First-principles data

α-V$_2$O$_5$ [Pmmn], (010) surface, 5.8 Å thick film
functional: PBEsol
surface energy: 0.7 J/m^2

Ti$_4$CN$_3$ [Pm$\bar{3}$m]
functional: LDA
electronic density of states near the Fermi level (within about 0.4 eV): 0.357 states/eV per atom

Al$_7$InGa$_2$P$_{10}$ [Pm]
functional: PBE
mass density: 2.924 g/cm^3
mean nearest-neighbor separation: 2.387 Å
lattice parameter a: 6.796 Å
unit cell dimension b: 3.926 Å
lattice parameter c: 16.18 Å
β angle of the conventional unit cell: 98.02 degrees

AgBiAsI [R3m], (11$\bar{2}$0) surface, 12.5 Å thick film
functional: PBEsol
remark: doubtful: it includes the strain energy of another functional's geometry
surface energy: 0.2 J/m^2